NaLa2OsO6 [P21/c], (001) surface, ending in half a plane of La over O, from the bulk band edges | DFT-HSE06 | conduction band minimum below the vacuum level 0.9 eV